Within optB88-vdW, Hf4TiMo [Amm2] (at 2 GPa) is found to have a computed band gap of 0.00 eV.